| Compound | Case | Method | Remark | Rh 3d5/2 BE (vs. E_F, one-point calibration to experiment) [eV] | Rh 3d5/2 relative binding energy (substrate line set to zero) [eV] |
|---|---|---|---|---|---|
| bare Rh(111) | surface Rh atom (bonded to 9 Rh, and to Al of the adsorbate; level with the adsorbate-free surface's top heavy atom) beside intact adsorbed AlMe2(OiPr), coverage 1.01 per nm² | PBEsol ΔSCF on r2SCAN+rVV10 geometries | its lab check passed, but had no case like this; partly dissociated, with a bond stretched by over 18%; at best metastable, as a reacted form is lower | 306.77 | -0.44 |